DFT results

(1-11) Sr4Ca2Pb2Mg3NiW4O24 surface (space group #2), against: InP | band alignment (HSE06, as a correction to r²SCAN) (remark: about 1.6 eV more on a face of like energy) | Ev(InP) − Ev at the HSE06 level -0.10 eV